Computed values

FeAs4 (No. 12), (110) face, 10.5 Å thick
functional: r2SCAN
average nearest-neighbor distance: 2.301 Å
distance between the top and bottom atomic planes of the slab: 9.573 Å
minimum interatomic distance: 2.186 Å

CuSiO3 (No. 51), platinum replacing copper, substituted fraction x = 1/6
functional: r2SCAN+rVV10
remark: not the ground state
a: 8.611 Å
lattice constant b: 2.853 Å
c-axis length: 4.705 Å
doped-site bond distance d_avg, averaged over the 4 nearest neighbours: 2.005 Å
ΔV_atom/V_atom: 2.988 %

Y6Co2Zn (No. 71), manganese replacing cobalt (9-fold site), substituted fraction x = 1/8
functional: r2SCAN
remark: doubtful
average DOS within approximately ±0.4 eV of the Fermi level: 0.902 states/eV per atom
spin polarization near the Fermi level: -7.26 %
net magnetic moment of the simulation cell (spin only): 4.014 Bohr magnetons
maximum spin magnetic moment on a single atom: 3.357 Bohr magnetons

Mg4Pd2Ag3 (No. 164)
functional: r2SCAN
average DOS within approximately ±0.4 eV of the Fermi level: 0.333 states/eV per atom

Sr2CdO3 (Immm)
functional: rVV10
remark: doubtful: it includes the strain energy of another functional's geometry
heat of formation: -2.38 eV/atom

Ti2Ag3 (No. 129)
functional: PBEsol
average DOS within approximately ±0.2 eV of the Fermi level: 0.516 states/eV per atom
spin polarization near the Fermi level: 4.91 %
Hill-averaged shear modulus GH: 43.93 GPa
isotropic Young's modulus in the Voigt–Reuss–Hill (VRH) scheme: 118.8 GPa
C11: 152.6 GPa
C12: 139.6 GPa

HfGe2BiO8 (I-4m2), (100) surface, 10.2 Å film
functional: HSEsol
work function: 7.29 eV

Fe5PtPd3Ni (No. 99)
functional: r2SCAN
average DOS within approximately ±0.2 eV of the Fermi level: 0.647 states/eV per atom
spin polarization near the Fermi level: -59.24 %
maximum spin magnetic moment on a single atom: 3.256 Bohr magnetons

Rh4SiP (No. 166), selenium replacing phosphorus, substituted fraction x = 1/4
functional: HSE06
ΔE_sub: 1.75 eV

Pt6Ge3Si (No. 12), gold replacing platinum (next to 3 Ge, 5 Pt and 2 Si), substituted fraction x = 1/18
functional: PET-MAD-S 1.6 (machine-learned potential)
ΔE_sub: 0.94 eV

WAl12 (No. 204), beryllium replacing aluminum, doped with 2.08% beryllium
functional: v2-sregTM
remark: doubtful
average DOS within approximately ±0.4 eV of the Fermi level: 0.345 states/eV per atom

Nb2CSTe (No. 156), nanosheet, 2L
functional: TASK
remark: doubtful
work function: 5.85 eV